Calculated properties

Q: What does r²SCAN give for the (010) surface of In3AlN4 in Cm?
A: The surface energy is 1.54 J/m2.

Q: What does r²SCAN give for B3Ir7 in P63mc?
A: The E_form is -0.01 eV atom⁻¹.

Q: What does PBE0 give for Ti3SnO8 in Cmmm (remark: without LO-TO splitting)?
A: The highest optical phonon frequency at Γ is 815 cm^-1.

Task: estimate the r2SCAN+rVV10 result for the (001) surface plane of Au3Nb in P4/mmm.
Answer: electron work function 5.02 eV